First-principles data

A neutral Se vacancy (site 3 of 3) in W2Mo2Se3Te5 (space group P3m1) (36-atom cell) was studied in PBE0@PBE, where its calculated maximum gap around the Fermi energy equals 1.424 eV and its calculated E_LUMO − E_HOMO equals 1.424 eV.

P substituting for S (6-fold site) in AgBi2S3F (space group P21/m) (1 in 12) was studied in r2SCAN+D3(BJ)+SOC, where its substitution energy E_sub equals 1.62 eV.

Within PBEsol, FrSnAs(10-10) surface (space group P63mc, #186) (3.7-Å-thick slab) is found to have an EA of 3.16 eV.

Pt4Pd4Bi (space group I4/mmm, #139) was studied in MS-PBEl (remark: doubtful: it includes the strain energy of another functional's geometry), where its formation energy equals -0.09 eV per atom.

Within HISS, a substitutional Li impurity at the Pd site in Sc4RhPd2In (space group R-3m, #166) (site fraction 1/8) is found to have a DOS within ~0.4 eV of E_F of 0.425 states/eV per atom.

Within LDA, a neutral Sc-on-Bi antisite in Sc3P2Bi (space group P63/mmc) (36-atom cell, from the pure elements) (remark: doubtful: it includes the strain energy of another functional's geometry) is found to have a ΔE_f of 2.18 eV.

Within r²SCAN, Ba4Rh2AuZn(11-20) surface (space group P-6m2, #187) (4.5-Å-thick slab) is found to have a mean distance to the closest neighbouring atom of 2.764 Å, a film thickness measured between the outermost atomic centers of 3.402 Å and a shortest interatomic distance of 2.488 Å.

Ag4Sn(110) surface (space group I4/m, #87) (13.8-Å-thick slab) was studied in r²SCAN, where its mean distance to the closest neighbouring atom equals 2.843 Å, its film thickness measured between the outermost atomic centers equals 12.56 Å and its shortest interatomic distance equals 2.796 Å.